Computed values

Q: What does DFT (r2SCAN) give for CaYCuAs₂ in No. 186?
A: The net magnetic moment μ is 0.0 μB per atom.

Q: What does DFT (r2SCAN) give for HfReTc in Imma?
A: The net magnetic moment μ is 0.0 μB per atom.

Task: estimate the DFT-PBEsol result for NaSr₂N in No. 164.
Answer: net magnetic moment μ 0.0 μB per atom

Q: What does DFT (r2SCAN) give for HgTl₃ in No. 221?
A: The net magnetic moment μ is 0.0 μB per atom.

Q: What does DFT (r2SCAN) give for BaPbSn₄ in No. 191?
A: The net magnetic moment μ is 0.0 μB per atom.

Q: What does DFT-PBEsol give for GeB₅O₇F₃ in No. 9?
A: The net magnetic moment μ is 0.0 μB per atom.

Task: estimate the hybrid DFT (HSE06) result for BaNiO3-type barium titanium sulfide.
Answer: net magnetic moment μ 0.0 μB per atom

Task: estimate the vdW-DF-cx result for BiMoO₄(IO₃) in No. 143.
Answer: net magnetic moment μ 0.0 μB per atom

Q: What does DFT (r2SCAN) give for MgInSn₄ in No. 47?
A: The net magnetic moment μ is 0.0 μB per atom.

Q: What does DFT (r2SCAN) give for α-BaZr(PO4)2 in C2/m?
A: The net magnetic moment μ is 0.0 μB per atom.

Q: What does DFT (r2SCAN) give for potassium hexachlorotitanate (K₂TiCl₆) in No. 87?
A: The net magnetic moment μ is 0.0 μB per atom.

Q: What does r2SCAN+rVV10 give for CsBi₂ClF₆ in No. 166?
A: The net magnetic moment μ is 0.0 μB per atom.